We ran LDA on polar orthorhombic ZrO2 (space group Pca2₁) ((001)-oriented film under 0% epitaxial (biaxial) strain, coherent polarization switching through the tetragonal phase) (remark: not checked against measurements) and found that its energy barrier for polarization reversal is 42.1 meV per formula unit and its spontaneous polarisation along c, taken as half the switched charge is 56.4 μC cm⁻².
When wurtzite AlN containing 8.33 at.% indium relative to total cations (unstressed, disorder represented by a single Al44In4N48 quasirandom cell) is calculated with PBEsol, the low-frequency dielectric constant for E ⊥ c, clamped cell is 8.59 and the static dielectric constant parallel to c at constant strain, ε_∥^S is 10.12.
When a C atom (in C4H12NSi; bonded to 3 H and Si; one of 2 alike) of the adsorbed product of the step SiMe2(NMe2)2 → SiMe2(NMe2)* + NMe2* on clean (100)-oriented TiN surface (surface coverage 0.86 nm⁻²) is calculated with PBEsol ΔSCF on r2SCAN+rVV10 geometries (remark: not checked against measurements; the product may have lower forms; the hole is probably overscreened in this small cell), the work-function-corrected C 1s BE shift (adsorbate-free surface Φ added) relative to C bonded to 3 H and Si in gas-phase Me2Si(NMe2)2 is -2.04 eV.
When the etch step *RuCl3 + *Cl → RuCl4(g) (the Ru is an adatom, and takes Cl from the terrace) on Ru(0001) with its terrace covered by 4.0 Cl per nm² (1.01 nm² supercell) is calculated with RPBE//r2SCAN+rVV10 (remark: not checked against measurements; its electronic state is in doubt), the ΔE_r for forming the adsorbed products, before they desorb is -0.20 eV and the reaction energy with the product kept adsorbed in its lowest-energy geometry found is -0.36 eV.
We ran r2SCAN-D4//PBE0-D3(BJ) on the gas-phase reaction GeH3(NEt2) → GeH2(NEt2) + H and found that its reaction enthalpy for bond cleavage at 298 K is 312.8 kJ/mol.
When a tetragonal P4mm BaTiO3(001) ferroelectric capacitor with Cr(001) electrodes under short-circuit boundary conditions (t_FE = 17 cation layers, BaO-terminated, BCC Cr strained to the ferroelectric's lattice, sharp interfaces, single domain) is calculated with r2SCAN+rVV10 (remark: not checked against measurements), the min. principal electrode strain for lattice matching to the film (tensile > 0) is -0.6 % and the algebraically larger principal strain of the electrode made commensurate with the film (compression negative) is -0.6 %.
We ran PBEsol ΔSCF on r2SCAN geometries on substitutional C neighboring the F interstitial in diamond-cubic germanium (at the measured lattice, charge +1, atom: Ge with 1 F at 1.88 Å, 1 C at 2.03 Å and 2 Ge at 2.49 Å, 1.9 Å from the defect) (remark: such values missed their lab check; one k-point can split like atoms by about 0.3 eV; less sure, as charge may have moved towards the hole) and found that its Ge 2p core-level shift (CLS) referenced to the ideal bulk crystal is 1.11 eV.
When a C atom (in C2H5S; bonded to 2 H, C and S) of the adsorbed product of the step OH* + EtSH → SEt* + H2O on hydroxylated hexagonal La2O3(0001), with 10.0 OH per nm² (coverage 0.83 per nm²) is calculated with HSE06 ΔSCF on r2SCAN+rVV10 geometries (remark: its lab check passed, but had no case like this; one of several forms of this termination; the surface is metastable, as it has a lower form; the product may have lower forms; a little less sure, as it converged slowly), the C 1s core-electron binding energy (CEBE) from the adsorbate-free substrate's vacuum level on a scale anchored to one measured line is 289.34 eV.
When an O atom (bonded to 3 Ga; 2.67 Å from the defect) at an O vacancy holding one H (charge -1; as H on metal; the missing O was bonded to 3 Ga; nearest metals Ga at 1.7 Å, Ga at 1.9 Å, Ga at 2.2 Å, Ga at 2.7 Å and Ga at 3.2 Å) in amorphous Ga2O3 is calculated with r²SCAN (remark: such values missed their lab check; a learned potential made the glass; metals trap two of the electrons, and in HSE06 such forms are almost never as stable as charge +1), the electric quadrupole coupling constant C_Q of the O-17 nucleus is 3.97 MHz and the η_Q is 0.47.
When Hf0.5Zr0.5O2 with the monoclinic P21/c structure and dual cation substitution by Y (12.5%) and Ta (12.5%) (unstressed, disorder represented by a single Hf12Zr12Y4Ta4O64 quasirandom cell) is calculated with HSE06 (remark: not checked against measurements), the calculated energy band gap (counting any defect levels) is 5.04 eV.
When an O atom (bonded to 4 In; 2.75 Å from the defect) at interstitial H (charge -1; as H on metal; nearest metals In at 1.8 Å, In at 1.9 Å, In at 2.8 Å, In at 2.9 Å and In at 3.5 Å) in In2O3 in the amorphous phase is calculated with r²SCAN (remark: such values missed their lab check; a learned potential made the glass; usually not the lowest form at this charge), the electric quadrupole coupling constant C_Q of the O-17 nucleus is -1.33 MHz and the η_Q is 0.20.
We ran PBEsol on the α-PbO2 phase of TiO2 with 1 germanium in place of titanium per 8 formula units (at equilibrium lattice parameters) (remark: the same calculation in r2SCAN+rVV10 missed its lab check; these methods wrongly put other TiO2 phases below rutile; the α-PbO2-type cell's phonons weren't tested) and found that its ΔE_tot w.r.t. the rutile-type phase is -23.4 meV per formula unit.
When Ir on Ga's site in wurtzite GaN (P63mc) (net spin 2 μB at charge 0 and 3 μB at charge -1) is calculated with DD-r2SCAN (remark: such values missed their lab check), the vertical PL energy, conduction band electron captured by the defect at q = 0 is 0.29 eV, the E_opt (vertical), electron photoionization to the conduction band from charge -1 is 1.66 eV, the vertical transition energy for radiative hole capture, initial charge state -1 is 2.03 eV and the E_abs for hole photoemission to the valence band from q = 0 (vertical) is 3.40 eV.
We ran transition-state theory on optB88-vdW//r2SCAN+rVV10 on the reaction [S]* + Hf(OiPr)4 → OiPr* + [S]Hf(OiPr)3* (Hf(OiPr)4 = tetraisopropoxohafnium) at a full inhibitor layer of butanethiol (bound by BuSH → C4H9* + S* + ½ H2; 2.7 per nm²) on clean (110) surface of tungsten (1.48 nm² supercell, gas pressure 10 Pa) (remark: not checked against measurements; an unconfirmed saddle; its electronic state is in doubt; with estimated vibrations) and found that its common logarithm of the forward reaction rate coefficient (per second, from the adsorbed state) at 250 °C is 2.5.
When the reaction CH2CHCH* → C2H2* + CH2* on Si-terminated MnP-type RhSi(011) (axes b < a < c) is calculated with RPBE//rev-vdW-DF2 (remark: not checked against measurements), the surface reaction energy ΔE, each adsorbate in its own cell is 0.73 eV.
When the etch step (*Ge)2(*GeH)SiF + HF(g) → (*Ge)2SiF2 + *GeH2 (HF breaking the Si-Ge dimer bond; Ge in place of three of the site's Si neighbours) on Si(100)-(2×1):H with one H on each dimer atom (1.18 nm² supercell) is calculated with r2SCAN+rVV10 (remark: not checked against measurements), the adsorption energy of the reactant in the initial state, negative when bound is -0.31 eV and the E(product) − E(separated reactants) is -1.45 eV.
We ran r2SCAN on r2SCAN+rVV10 geometries on an unsupported 5-cation-layer (010) slab cleaved from ferroelectric o-HfO2 (Pca21) (polar axis ∥ c, adsorbate-free) (remark: not checked against measurements) and found that its E(parent bulk) − E(monoclinic P21/c bulk) is 61.7 meV per cation.
We ran r2SCAN+SOC + Boltzmann transport with a constant mean free path on skutterudite Ru4Sb12Sr (structure optimized with r2SCAN) (remark: the same calculation in r2SCAN missed its lab check; may not be converged) and found that its effective carrier density derived from the magnitude of the averaged Hall coefficient at 295 K is 9.45 ×10²² cm⁻³ and its ratio of Hall mobility to mean free path (in nm) at 295 K is 0.112 cm² V⁻¹ s⁻¹.
We ran r2SCAN on HSE06 geometries on an O-site vacancy in tetragonal rutile stannic oxide (charge +1, spin 1/2, about C2v symmetry, nucleus: Sn with 6 O at 2.05 to 2.08 Å, 3.78 Å from the atom with the most spin, mean of 2 alike) (remark: the isotropic part lacks core polarization) and found that its isotropic component of the tin-119 hyperfine tensor is -203 MHz and its ¹¹⁹Sn dipolar hyperfine coupling T (A∥ = a_iso + 2T) is -0.07 MHz.
When the etch step (*O)Si(OH)3 + H2O(g) → *OH + Si(OH)4(g) (H2O breaking the last Si-O back bond, with a neighbouring group of the surface as the proton's relay; once the site has reacted with 2 H2O) on amorphous SiO2 with 4.1 OH per nm² (at the Si that starts bonded to O at 1.61, O at 1.61, O at 1.63 and O at 1.65 Å, whose 1.63 Å bond breaks, 1.45 nm² cell) is calculated with r2SCAN+rVV10 (remark: not checked against measurements; one patch of a glass that a learned potential made; one site of one small amorphous model; the surface is metastable, as it has a lower form), the energy of adsorption before reaction (negative = favourable) is -0.78 eV, the relative energy of the separated products (separated reactants = 0) is 0.80 eV, the reaction energy E_rxn (separated reactants to separated products, best of the sites sampled) is 0.67 eV, the energy of reaction from infinitely separated reactants to surface-bound products prior to desorption is -0.32 eV and the energy required to desorb the volatile reaction product is 1.12 eV.
When B at a vacancy trap on the Si sublattice of trinickel silicide (Pm-3m) (12 Ni around B, vacancy creation plus B insertion, α-boron and elemental Si reservoirs) is calculated with r²SCAN (remark: not checked against measurements), the solution energy E_sol excluding zero-point energy is 2.44 eV.
We ran PBE0-D3(BJ)//ωB97X-D3(BJ) on gaseous Rh(CO)(CNMe) (name: carbonyl(methyl isocyanide)rhodium) (remark: not checked against measurements; a ground state's spin is unsure) and found that its adiabatic ionization potential is 6.83 eV.
When the surface reaction SiH4(ads) + Cl(ads) → SiH3(ads) + HCl(ads) on Si-terminated hexagonal MoSi2(10-11) is calculated with rev-vdW-DF2 (remark: not checked against measurements), the surface reaction energy ΔE, each adsorbate in its own cell is 0.51 eV.
We ran HSE06 on r2SCAN geometries on a Zn atom (bonded to 5 O at 1.98 to 2.25 Å) in InGaZnO4 in the amorphous phase (sample 8, generated by quenching, no defect introduced) (remark: such values missed their lab check; a learned potential made the glass) and found that its C_Q (e²qQ/h) of ⁶⁷Zn is -17.3 MHz.
We ran B3LYP-D4/C-PCM on the intermediate in the aqueous cleavage of the Si-O bond of Si(OSiH3)2(SiH3)-OSiH3 (a cluster model of silicon's native oxide) by HF2⁻ (3 further explicit waters, etchant at 1 mol/L, associative path; at this point: adduct) and found that its interatomic distance r(Si-O) for the bond to the departing group is 1.764 Å, its new Si–F bond length is 1.801 Å and its angle between the newly bound group and the leaving group at the reaction center is 179 degrees.
When the reaction Ir(MeCp)(chd)(g) + 63/2 N2O(g) → Ir(s) + 12 CO2(g) + 63/2 N2(g) + 15/2 H2O(g) (chd: 1,3-cyclohexadiene) is calculated with optB88-vdW//rev-vdW-DF2 (remark: this method missed its lab check, putting depositions too far uphill), the reaction energy from total electronic energies is -77.66 eV, the reaction free energy at 200 °C with each gas at 1 bar is -92.41 eV, the reaction free energy at 300 °C with each gas at 1 bar is -95.19 eV and the reaction free energy at 400 °C with each gas at 1 bar is -98.03 eV.
When one He atom on free-standing monolayer 1H-WS2 with one S vacancy in the upper face is calculated with r2SCAN+rVV10 (remark: r2SCAN+rVV10 missed its lab check on the few such cases measured), the energy of the penetration transition state with respect to the free gas is 5.76 eV, the adsorption energy (in its physisorption well on the upper side, negative if bound) is -0.022 eV and the barrier to pass through the sheet from its physisorption well on the upper side is 5.78 eV.
When the model's only Zn atom bonded to six O in the amorphous InGaZn4O7 in a stack of amorphous Al2O3 on amorphous InGaZn4O7 is calculated with PBEsol on HSE06 geometries (remark: atoms' shifts narrowly missed their lab check; one small model of the interface), the Zn 2p binding energy shift in the initial-state approximation, relative to the average binding energy in the interior of the amorphous InGaZn4O7 is -0.72 eV.
We ran DD-PBE0 on HSE06 geometries on a vacancy of Si in ZrSiO4 (I41/amd) (charge -3, spin 1/2, about Cs symmetry, nucleus: O with 2 Zr at 2.06 to 2.15 Å and 1 O at 2.23 Å, with the most spin) (remark: this charge is never the stable one) and found that its isotropic hyperfine interaction with the oxygen-17 nucleus is -64.4 MHz, its ¹⁷O dipolar hyperfine coupling T (A∥ = a_iso + 2T) is -131 MHz, its ¹⁷O quadrupolar coupling constant C_Q is -14.8 MHz and its Voronoi spin population of the atom is 0.878 electrons.
When the gas-phase dissociation SnCl3(NSi2H6) → SnCl2(NSi2H6) + Cl is calculated with r2SCAN-D4//ωB97X-D3(BJ) (remark: not checked against measurements), the bond dissociation energy at 0 K is 3.53 eV.
We ran transition-state theory on ωB97M(2)//PBE0-D3(BJ) on the gas-phase reaction SiH3(vinyl) → SiH2 + C2H4 (remark: not checked against measurements) and found that its log10 of the high-pressure-limit rate constant in s⁻¹ at 200 °C is -18.4, its log10 of the high-pressure-limit rate constant in s⁻¹ at 300 °C is -12.8 and its log10 of the high-pressure-limit rate constant in s⁻¹ at 400 °C is -8.8.
When NaCl-type MgO with 1 Be substituted for Mg per 16 formula units ((111) film clamped to the lattice of TiN, space group Cm, pseudocubic axes a ≤ b ≤ c, single domain at 0 K and fixed strain) is calculated with PBEsol (remark: the same calculation in r2SCAN+rVV10 missed its lab check; r2SCAN+rVV10 misses the rise in permittivity seen in real (Be,Mg)O films), the lowest eigenvalue of ε(0) is 10.3, the intermediate principal static dielectric constant is 10.3 and the max. principal static k-value is 11.0.